DFT results

According to PBEsol, Ru₂MoNb₃ (#123) has a reflectance at 589 nm of 66.43 %, a refractive index at 589 nm of 4.149, an extinction coefficient at 589 nm of 4.788, a refractive index at 193 nm of 0.913 and an extinction coefficient at 193 nm of 3.101.

At the SCAN level, Mg2Ga2O5 (P63/mmc) shows a reflectance at 589 nm of 9.538 %, a refractive index at 589 nm of 1.894, an extinction coefficient at 589 nm of 0.000, a refractive index at 193 nm of 2.052 and an extinction coefficient at 193 nm of 0.326.

At the r2SCAN level, Tl₂Ba₃O₆ (#139) (keeping the Ba₃In₂O₆ lattice) shows a reflectance at 589 nm of 16.21 %, a refractive index at 589 nm of 2.299, an extinction coefficient at 589 nm of 0.303, a refractive index at 193 nm of 2.140 and an extinction coefficient at 193 nm of 0.920.

At the PBEsol level, ZnIn₂SiO₄ (#12) (under biaxial strain of +1.5% in the (001) plane) shows a reflectance at 589 nm of 40.83 %, a refractive index at 589 nm of 2.976, an extinction coefficient at 589 nm of 2.076, a refractive index at 193 nm of 1.558 and an extinction coefficient at 193 nm of 0.962.

At the HSE06+BSE level, chalcopyrite CuBSe₂ (under biaxial strain of -4.5% in the (001) plane) shows a reflectance at 589 nm of 28.16 % and a refractive index at 589 nm of 3.261.

According to r2SCAN, CuAg₃Br₈ (#166) (pressure: 4 GPa) has a reflectance at 589 nm of 31.99 %, a refractive index at 589 nm of 1.195, an extinction coefficient at 589 nm of 1.487, a refractive index at 193 nm of 2.242 and an extinction coefficient at 193 nm of 0.645.

At the PBEsol level, Hf₂C₃ (#63) shows a reflectance at 589 nm of 52.84 %, a refractive index at 589 nm of 2.873, an extinction coefficient at 589 nm of 3.061, a refractive index at 193 nm of 1.993 and an extinction coefficient at 193 nm of 1.978.

At the PBEsol level, MgZnSiAl₂ (#107) (+3% [110] uniaxial strain, lateral dimensions fixed) shows a reflectance at 589 nm of 69.70 %, a refractive index at 589 nm of 5.043, an extinction coefficient at 589 nm of 5.483 and an extinction coefficient at 193 nm of 2.093.

According to mBEEF, Al₂PtIrMg₄ (#187) (pressure: 6 GPa) has a reflectance at 589 nm of 50.85 %, a refractive index at 589 nm of 3.198, an extinction coefficient at 589 nm of 2.899, a refractive index at 193 nm of 1.324 and an extinction coefficient at 193 nm of 1.741.

According to MS-PBEl, Zr2GeBiTe2 (P-4m2) has a reflectance at 589 nm of 49.45 %, a refractive index at 589 nm of 4.008, an extinction coefficient at 589 nm of 2.576, a refractive index at 193 nm of 1.185 and an extinction coefficient at 193 nm of 2.351.

At the r2SCAN level, PbRh₂Cr (#139) (under biaxial strain of +2% in the (001) plane) shows a reflectance at 589 nm of 61.32 %, a refractive index at 589 nm of 3.737, an extinction coefficient at 589 nm of 4.025, a refractive index at 193 nm of 1.519 and an extinction coefficient at 193 nm of 1.959.

According to r2SCAN, GaPtMg (#189) has a reflectance at 589 nm of 74.26 %, a refractive index at 589 nm of 2.065, an extinction coefficient at 589 nm of 4.764, a refractive index at 193 nm of 1.000 and an extinction coefficient at 193 nm of 1.734.

According to HLE17, MoW₂S₂Se₂Te₂ (#156) (under biaxial strain of -3% in the (0001) plane) has a reflectance at 589 nm of 39.64 %, a refractive index at 589 nm of 4.269, an extinction coefficient at 589 nm of 0.726, a refractive index at 193 nm of 1.675 and an extinction coefficient at 193 nm of 2.130.

According to HSE06+BSE, beta-Mg₂SiO₄ (pressure: 5 GPa) has a reflectance at 589 nm of 7.162 % and a refractive index at 589 nm of 1.731. In experiments on Mg2SiO4 (β, Imma) at ambient pressure, the refractive index is 1.702 (polycrystal, at 589 nm, mean index, very fine-grained pseudo-isotropic sample).

At the r2SCAN level, HgNa₂F₆ (#225) shows a reflectance at 589 nm of 29.71 %, a refractive index at 589 nm of 2.561, an extinction coefficient at 589 nm of 1.376, a refractive index at 193 nm of 1.469 and an extinction coefficient at 193 nm of 0.183.

According to r2SCAN, Cs3TiF6 (I4/mmm) has a reflectance at 589 nm of 4.729 %, a refractive index at 589 nm of 1.556, an extinction coefficient at 589 nm of 0.008, a refractive index at 193 nm of 1.707 and an extinction coefficient at 193 nm of 0.166.

According to r2SCAN, Co₂Sr₂GeSi (#99) has a reflectance at 589 nm of 42.15 %, a refractive index at 589 nm of 2.000, an extinction coefficient at 589 nm of 2.197, a refractive index at 193 nm of 1.459 and an extinction coefficient at 193 nm of 1.344.

At the r2SCAN level, Cs3WO8 (I-42m) shows a reflectance at 589 nm of 7.092 %, a refractive index at 589 nm of 1.726, an extinction coefficient at 589 nm of 0.002, a refractive index at 193 nm of 1.844 and an extinction coefficient at 193 nm of 1.189.

According to TASK, NiGe (#194) has a reflectance at 589 nm of 51.16 %, a refractive index at 589 nm of 2.606, an extinction coefficient at 589 nm of 2.888, a refractive index at 193 nm of 1.172 and an extinction coefficient at 193 nm of 2.219.

According to PBEsol, D022 NbPd3 (I4/mmm) (+2.4% biaxial strain in the (001) plane, other dimensions held) has a reflectance at 589 nm of 57.03 %, a refractive index at 589 nm of 5.416, an extinction coefficient at 589 nm of 3.043, a refractive index at 193 nm of 0.744 and an extinction coefficient at 193 nm of 2.182.

At the rMS-RPBEl level, Cr₂V (#11) (keeping the VMo₂ lattice) shows a reflectance at 589 nm of 61.73 %, a refractive index at 589 nm of 4.375, an extinction coefficient at 589 nm of 4.104, a refractive index at 193 nm of 0.765 and an extinction coefficient at 193 nm of 2.476.

At the r²SCAN+rVV10 level, PtNb (#221) shows a reflectance at 589 nm of 70.58 %, a refractive index at 589 nm of 1.135, an extinction coefficient at 589 nm of 3.297, a refractive index at 193 nm of 1.705 and an extinction coefficient at 193 nm of 2.558.

At the PBEsol level, Ti2Ag5 (I4/mmm) shows a reflectance at 589 nm of 72.32 %, a refractive index at 589 nm of 2.140, an extinction coefficient at 589 nm of 4.590, a refractive index at 193 nm of 0.941 and an extinction coefficient at 193 nm of 1.737.

At the LAK level, HgPt₂Sc (#123) shows a reflectance at 589 nm of 54.03 %, a refractive index at 589 nm of 3.601, an extinction coefficient at 589 nm of 3.188, a refractive index at 193 nm of 1.069 and an extinction coefficient at 193 nm of 1.774.

According to r2SCAN, tetragonal Cr₂B (uniaxial strain ε = +1% along [001]) has a reflectance at 589 nm of 60.12 %, a refractive index at 589 nm of 3.556, an extinction coefficient at 589 nm of 3.861, a refractive index at 193 nm of 1.337 and an extinction coefficient at 193 nm of 2.482.

At the PBEsol level, Al₅In₂N₆As (#160) shows a reflectance at 589 nm of 15.84 %, a refractive index at 589 nm of 2.138, an extinction coefficient at 589 nm of 0.561, a refractive index at 193 nm of 2.156 and an extinction coefficient at 193 nm of 1.623.

According to r2SCAN, Ag3Sn2Sb (P4/mmm) (remark: doubtful) has a reflectance at 589 nm of 72.25 %, a refractive index at 589 nm of 2.099 and an extinction coefficient at 589 nm of 4.545.

According to PBEsol, NiVGe (#187) has a reflectance at 589 nm of 48.48 %, a refractive index at 589 nm of 3.649, a refractive index at 193 nm of 2.040 and an extinction coefficient at 193 nm of 2.458.

According to PBEsol, PbSnSeTe (#47) (pressure: 2 GPa) has a reflectance at 589 nm of 69.64 %, a refractive index at 589 nm of 4.921, an extinction coefficient at 589 nm of 5.457, a refractive index at 193 nm of 1.348 and an extinction coefficient at 193 nm of 1.832.

At the r2SCAN level, GaV₂ (#63) (remark: doubtful: the cells may differ in a second way, such as a distortion that only some of them made, so their differences needn't come from the stated change) shows a reflectance at 589 nm of 56.04 %, a refractive index at 589 nm of 4.030, a refractive index at 193 nm of 1.905 and an extinction coefficient at 193 nm of 2.432.

At the AM05 level, Pt₁₂Rh₂Ir (#87) (pressure: 10 GPa) shows a reflectance at 589 nm of 78.23 %, a refractive index at 589 nm of 2.087, an extinction coefficient at 589 nm of 5.369, a refractive index at 193 nm of 1.166 and an extinction coefficient at 193 nm of 1.363.

At the r2SCAN level, Au₃PO₄ (#215) shows a reflectance at 589 nm of 11.85 %, a refractive index at 589 nm of 1.826, an extinction coefficient at 589 nm of 0.547, a refractive index at 193 nm of 2.215 and an extinction coefficient at 193 nm of 0.761.